Computed values

- SrMg$_{2}$In$_{9}$ (P4/mmm): r2SCAN lattice constant a 4.646 angstrom, c-axis lattice parameter 14.21 angstrom